First-principles data

Formula & Space group & System & Method & Result \\
\hline
BaPt$_{3}$Ga$_{4}$ & P4/mmm & - & LDA & density of states within about 0.2 eV of the Fermi level 0.464 states/eV per atom \\
β-NiMn & - & +4.5% uniaxial strain along [001], other dimensions held & LDA & density of states within about 0.2 eV of the Fermi level 0.789 states/eV per atom; mean Fermi velocity 3.283 10⁵ m/s; spin polarisation near the Fermi level -59.62 %; largest spin moment on one atom 3.424 μB \\
Lu2Ni2Ga & Immm & - & PBEsol & density of states within about 0.2 eV of the Fermi level 0.619 states/eV per atom; shear modulus (Hill average) 45.11 GPa; Young's modulus (Hill average) 119.3 GPa; Poisson's ratio (Hill average) 0.322; longitudinal speed of sound in a polycrystal 4.033 km/s; transverse speed of sound in a polycrystal 2.067 km/s \\
ScPdCuGe$_{2}$ & I$\bar{4}$m2 & -3.6% biaxial strain in the (001) plane & rMS-RPBEl & density of states within about 0.2 eV of the Fermi level 0.369 states/eV per atom; energy relative to the unstrained cell 20.86 meV/atom; mean in-plane stress, positive in tension -5.643 GPa \\